Calculated properties

[OFR2] TiSn3S4Te4 (space group #5): density of electronic states g(E) within roughly 0.4 eV on either side of the Fermi level = 0.392 states/eV per atom
[r²SCAN0] CS2 (space group #136), under 2 GPa: calculated min. direct gap = 4.440 eV